crystal; symmetry; functional; 450 nm reflectance [%]; 550 nm reflectance [%]; 633 nm reflectance [%]; 650 nm reflectance [%]
intermetallic PdPt₂Sn₆; P3̄m1; r2SCAN; 64; 63; 60; 58
intermetallic Mg₄Cu₂In₅; P2/m; r2SCAN; 80; 83; 86; 86